Calculated properties

wurtzite GaN [P63mc], As on N's site next to P on N's site, charge +1, spin 1/2, about C1 symmetry, nucleus: Ga with 2 N at 1.87 Å, 1 P at 2.23 Å and 1 As at 2.30 Å, 2.3 Å from the atom with the most spin; HSE06 (remark: the isotropic part lacks core polarization); A_iso(⁶⁹Ga) -58.2 MHz; b(⁶⁹Ga) (axial hf term, A∥ = a + 2b) 27.9 MHz